crystal  symmetry  system  method  calculated energy gap [eV]
hexagonal SnZnSSe  P6_3mc  with the lattice vectors of HgZnSSe  DFT-PBEsol  0.00